Task: estimate the CCSD(T)//ωB97X-D3(BJ) result for the gas-phase dissociative electron attachment e⁻ + ZrEtCl3 → ZrEtCl2⁻ (rearranged) + Cl (remark: not checked against measurements; a ground state's spin is unsure).
Answer: thermochemical threshold energy at 0 K 3.99 eV

Q: What does one-shot HSE06 on r²SCAN+rVV10 orbitals and geometries give for a wurtzite GaN (11-20) slab model (space group P63mc, 10 cation layers, no substrate) (H2O uptake: 3 per 29 Å² per face) (remark: not checked against measurements; some molecules are loosely bound and turn easily; sensitive to the arrangement of H; the k-mesh can miss a band edge)?
A: The electron affinity (from the bulk band edge, face with the higher vacuum level) is 3.27 eV and the electron affinity (from the bulk band edge, face with the lower vacuum level) is 3.16 eV.

Q: What does r²SCAN give for an In atom (bonded to 5 O; 2.74 Å from the defect) at interstitial H (charge -1; as a hydroxyl; nearest metals Ga at 2.4 Å, Zn at 2.7 Å, In at 2.7 Å, In at 2.9 Å and Ga at 2.9 Å) in underdense amorphous InGaZnO4 of density 4.75 g/cm³ (remark: such values missed their lab check, which had only other elements; a learned potential made the glass; it may ionize in a larger cell; metals trap two of the electrons, and in HSE06 such forms are almost never as stable as charge +1)?
A: The quadrupole coupling C_Q of ¹¹⁵In is 295 MHz and the field-gradient asymmetry η is 0.18.

Task: estimate the PBEsol on r²SCAN geometries result for an interstitial Ru atom in hafnium metal [P6_3/mmc] (remark: not checked against measurements).
Answer: solution energy (against bulk Ru) 1.67 eV